## (100)-oriented Fe4ZnGa surface in C2/m, no. 12, 7.0 Å thick
HSE06 results
remark: doubtful: it includes the strain energy of another functional's geometry
surface formation energy: 2.0 J/m2

## (100)-oriented Mg3ZnO4 surface in P4/nmm, no. 129, 4.5 Å thick
r2SCAN results
surface formation energy: 2.4 J/m2

## (100)-oriented SrCuIn3 surface in I4mm, no. 107, 4.5 Å thick
MACE-MPA-0 (machine-learned potential) results
surface formation energy: 0.6 J/m2

## CaMg3 in P63/mmc, (10-10) surface, 11.7 Å film
PBEsol results
surface formation energy: 0.6 J/m2

## (010)-oriented La4N2SSe2 surface in C2/m, no. 12, 4.0 Å thick
PBEsol results
surface formation energy: 0.7 J/m2

## (0001)-oriented Ni3Au2In2 surface in R-3m, no. 166, 13.3 Å thick
rMS-RPBEl results
remark: doubtful: it includes the strain energy of another functional's geometry
surface formation energy: 1.1 J/m2

## (110)-oriented Y3Ag2Al surface in P4/mmm, no. 123, 10.1 Å thick
PET-OMAD-S (machine-learned potential) results
surface formation energy: 1.0 J/m2

## (100)-oriented BaZnAl3 surface in I-4m2, no. 119, 13.4 Å thick
r2SCAN+SOC results
remark: doubtful: it includes the strain energy of another functional's geometry
surface formation energy: 0.9 J/m2

## (100)-oriented CsCdAs surface in P4/nmm, no. 129, 6.9 Å thick
HSE06 results
surface formation energy: 0.3 J/m2

## (100)-oriented BaIr2As2 surface in I4/mmm, no. 139, 6.1 Å thick
optB88-vdW results
remark: doubtful: it includes the strain energy of another functional's geometry
surface formation energy: 1.3 J/m2

## (100)-oriented HfNi2Si2 surface in I4/mmm, no. 139, 5.6 Å thick
PET-OMat-S (machine-learned potential) results
surface formation energy: 2.1 J/m2

## AgInSn in F-43m, (110) surface, 7.0 Å film
HSE06 results
remark: doubtful: it includes the strain energy of another functional's geometry
surface formation energy: 0.6 J/m2

## (110)-oriented Sc2CuSe surface in Cmcm, no. 63, 10.8 Å thick
PET-OMAD-S (machine-learned potential) results
surface formation energy: 1.3 J/m2

## (10-10)-oriented CoPt2 surface in P-62m, no. 189, 18.9 Å thick
HISS results
remark: doubtful: it includes the strain energy of another functional's geometry
surface formation energy: 0.2 J/m2

## (110)-oriented Pd5Zn4Al surface in P4/mmm, no. 123, 6.6 Å thick
PBEsol results
surface formation energy: 1.4 J/m2

## (111)-oriented Rh3Ni surface in Pm-3m, no. 221, 4.3 Å thick
HSE06 results
remark: doubtful: it includes the strain energy of another functional's geometry
surface formation energy: 1.8 J/m2

## (11-20)-oriented PtPd surface in P-6m2, no. 187, 4.1 Å thick
PET-OMAD-S (machine-learned potential) results
surface formation energy: 2.0 J/m2

## Hf2ZnC in P63/mmc, (10-10) surface, 5.6 Å film
HSE06 results
remark: doubtful: it includes the strain energy of another functional's geometry
surface formation energy: 2.0 J/m2

## (100)-oriented In2PAs surface in Pmn21, no. 31, 10.6 Å thick
HISS results
remark: doubtful: it includes the strain energy of another functional's geometry
surface formation energy: 0.7 J/m2

## ZrGeO4 in P21/c, (010) surface, 4.7 Å film
r2SCAN+rVV10 results
remark: doubtful: it includes the strain energy of another functional's geometry
surface formation energy: 1.4 J/m2

## (111)-oriented L12 VCo3 surface, 4.0 Å thick
PET-OMat-S (machine-learned potential) results
surface formation energy: 2.4 J/m2

## (001)-oriented MgBi2O6 surface in P42/mnm, no. 136, 19.6 Å thick
PET-OMat-S (machine-learned potential) results
surface formation energy: 1.5 J/m2

## Nb2CN in Imm2, (100) surface, 8.9 Å film
PET-OMAD-S (machine-learned potential) results
surface formation energy: 2.8 J/m2

## Y5Te in P4/mmm, (110) surface, 5.4 Å film
LDA results
remark: doubtful: it includes the strain energy of another functional's geometry
surface formation energy: 1.0 J/m2

## (100)-oriented SrPtAl2Si surface in I4mm, no. 107, 6.3 Å thick
PET-OMAD-S (machine-learned potential) results
surface formation energy: 1.1 J/m2

## (100)-oriented ScTi2PtN surface in I4/mcm, no. 140, 8.5 Å thick
PET-OMAD-S (machine-learned potential) results
surface formation energy: 1.9 J/m2

## Rh4NiIn5 in P4/mmm, (110) surface, 8.8 Å film
MACE-MPA-0 (machine-learned potential) results
surface formation energy: 1.0 J/m2

## (100)-oriented BaSiTe3 surface in P-1, no. 2, 11.3 Å thick
SCAN+rVV10 results
remark: doubtful: it includes the strain energy of another functional's geometry
surface formation energy: 0.2 J/m2

## (11-20)-oriented Fe2CoNi4 surface in R3m, no. 160, 3.7 Å thick
PBEsol results
surface formation energy: 2.7 J/m2

## (110)-oriented Mg3Zn3Ga2 surface in Cmcm, no. 63, 7.7 Å thick
r2SCAN results
remark: doubtful: the cell, or its vacuum, may be too small for this result
surface formation energy: 0.8 J/m2

## BaPdInSn2 in I4mm, (100) surface, 4.8 Å film
HISS results
remark: doubtful: it includes the strain energy of another functional's geometry
surface formation energy: 0.7 J/m2

## (001)-oriented Ta3Nb2C5 surface in Immm, no. 71, 15.7 Å thick
LDA results
remark: doubtful: it includes the strain energy of another functional's geometry
surface formation energy: 4.0 J/m2